{"formula": "Mo3Ir", "sg": "Pm-3n", "xc": "DFT (PBEsol)", "density of states within about 0.4 eV of the Fermi level [states/eV per atom]": 1.085, "shear modulus (Hill average) [GPa]": 119.3, "Young's modulus (Hill average) [GPa]": 316.8, "elastic constant C11 [GPa]": 546.0, "elastic constant C12 [GPa]": 187.9, "elastic constant C44 [GPa]": 90.37}
{"formula": "BaRh2GaAs", "sg": "I4mm", "xc": "r2SCAN+D3(BJ)-ATM+SOC", "density of states within about 0.4 eV of the Fermi level [states/eV per atom]": 0.314}
{"formula": "Fe2AuC", "sg": "C2/m", "xc": "r2SCAN+rVV10", "density of states within about 0.4 eV of the Fermi level [states/eV per atom]": 0.569, "spin polarisation near the Fermi level [%]": -61.10, "largest spin moment on one atom [μB]": 1.915}
{"formula": "TaNbV2Al2", "sg": "Imm2", "xc": "DFT-LDA", "density of states within about 0.4 eV of the Fermi level [states/eV per atom]": 0.881}
{"formula": "Nb3V3Al2", "sg": "I4mm", "xc": "r2SCAN meta-GGA", "density of states within about 0.4 eV of the Fermi level [states/eV per atom]": 0.750, "highest zone-centre vibration of the computed cell [cm⁻¹]": 342.7, "energy of mixing from V3Al and Nb3Al in the P4/mmm structure [meV/atom]": 50.13}
{"formula": "SrMgAg2In2", "sg": "C2/m", "xc": "WC", "density of states within about 0.4 eV of the Fermi level [states/eV per atom]": 0.412}
{"formula": "ZrTaB4", "sg": "P6/mmm", "case": "1 + 1 superlattice", "xc": "HSE06 hybrid DFT", "density of states within about 0.4 eV of the Fermi level [states/eV per atom]": 0.197}
{"formula": "MnCoAl4", "sg": "P4/mmm", "xc": "DFT (PBEsol)", "density of states within about 0.4 eV of the Fermi level [states/eV per atom]": 0.483, "spin polarisation near the Fermi level [%]": -56.24, "highest zone-centre vibration of the computed cell [cm⁻¹]": 447.5, "largest spin moment on one atom [μB]": 0.857}
{"formula": "Ba3FeBi2O9", "sg": "P-3m1", "case": "+2.25% shear strain between [11-20] and [1-100]", "xc": "DFT (PBEsol)", "density of states within about 0.4 eV of the Fermi level [states/eV per atom]": 0.190, "spin polarisation near the Fermi level [%]": -40.08, "largest spin moment on one atom [μB]": 2.632, "energy relative to the unstrained cell [meV/atom]": 1.378, "shear stress [GPa]": 1.309}
{"formula": "Mn4Rh4Bi3Sb", "sg": "P-43m", "xc": "r2SCAN+rVV10", "density of states within about 0.4 eV of the Fermi level [states/eV per atom]": 0.620, "spin polarisation near the Fermi level [%]": 1.08, "largest spin moment on one atom [μB]": 4.176, "energy of mixing from MnRhSb and MnRhBi in the F-43m structure [meV/atom]": 0.428}
{"formula": "B2Al4N5As", "sg": "P3m1", "xc": "DFT (PBEsol)", "density of states within about 0.4 eV of the Fermi level [states/eV per atom]": 0.076}
{"formula": "La3SbBiAs", "sg": "C2/c", "xc": "DFT-LDA", "density of states within about 0.4 eV of the Fermi level [states/eV per atom]": 0.207}
{"formula": "Mn6FeCoNi4", "sg": "I4/mmm", "xc": "DFT (PBEsol)", "density of states within about 0.4 eV of the Fermi level [states/eV per atom]": 0.931, "spin polarisation near the Fermi level [%]": 8.54, "shear modulus (Hill average) [GPa]": 80.58, "Young's modulus (Hill average) [GPa]": 211.4, "highest zone-centre vibration of the computed cell [cm⁻¹]": 300.7, "largest spin moment on one atom [μB]": 3.402}
{"formula": "Mg3Cu2ZnO6", "sg": "Pm", "xc": "r2SCAN+rVV10", "density of states within about 0.4 eV of the Fermi level [states/eV per atom]": 0.139, "spin polarisation near the Fermi level [%]": 13.27}
{"formula": "ZrTiAl2", "sg": "P4/mmm", "xc": "r2SCAN meta-GGA", "density of states within about 0.4 eV of the Fermi level [states/eV per atom]": 0.747, "highest zone-centre vibration of the computed cell [cm⁻¹]": 316.5}
{"formula": "GeTe (germanium telluride)", "sg": "P3m1", "xc": "DFT-LDA", "density of states within about 0.4 eV of the Fermi level [states/eV per atom]": 0.145}